| Compound | lab value | Method | Remark | Electron Schottky barrier [eV] | Hole Schottky barrier [eV] |
|---|---|---|---|---|---|
| Si(110) with a Ru2Si overlayer, with As segregated at the interface | - | r2SCAN with HSE06 band edges | this method failed its lab check | 0.49 | 0.63 |
| Fm-3m Ir2P(111) on R-3m YOF(0001) | - | r2SCAN+rVV10 with HSE06 band edges | this method failed a lab check: a barrier's change between two metals on one substrate | 3.13 | 3.53 |
| Ti on ZnSe(001) | - | r2SCAN with HSE06 band edges | this method failed a lab check: a barrier's change between two contacts on one III–V crystal; this method failed a lab check: a barrier's change between two nitrides or other such compounds on Si or Ge | 1.05 | 1.24 |
| 3C-SiC(110) with a Nb3Sb overlayer | - | r2SCAN with HSE06 band edges | this method failed its lab check | 0.46 | 1.76 |
| VSi2 on Si(111), with segregated F | - | r2SCAN with HSE06 band edges | this method failed its lab check | 0.47 | 0.64 |
| SiGe(001) with an YS overlayer | - | r2SCAN with HSE06 band edges | this method failed its lab check | 1.00 | 0.04 |
| Fm-3m VH2(111) on P-3m1 HfS2(0001) | - | r2SCAN+rVV10 with HSE06 band edges | this method failed a lab check: a barrier's change between two metals on one substrate | 0.22 | 1.62 |
| NiSi on Si(001), with segregated Er | - | r2SCAN with HSE06 band edges | this method failed its lab check; 4f levels left out | 0.38 | 0.73 |
| I4/mmm MoSi2(101)/F-43m GaSb(110) Schottky contact | - | r2SCAN+rVV10 with HSE06 band edges | this method failed a lab check: a barrier's change between two metals on one substrate | 0.03 | 0.59 |
| RuAl(110)/single-layer ZrSe2 contact | - | r2SCAN+rVV10 with HSE06 band edges | this method failed a lab check: a barrier's change between two contacts, against spectra | 0.355 | 0.687 |
| Pm-3m ZrIr3(110)/Ia-3 La2O3(110) Schottky contact | - | r2SCAN+rVV10 with HSE06 band edges | this method failed a lab check: a barrier's change between two metals on one substrate | 1.25 | 3.66 |
| GaAs(001) with a Pb overlayer | Pb on GaAs: Schottky barrier for electrons 0.91 eV (300 K, n-type; average where reported values spread), Schottky barrier for holes 0.52 eV (p-type, I-V) | r2SCAN with HSE06 band edges | this method failed a lab check: a barrier's change between two contacts on one III–V crystal; this method failed a lab check: a barrier's change between two nitrides or other such compounds on Si or Ge | 1.01 | 0.21 |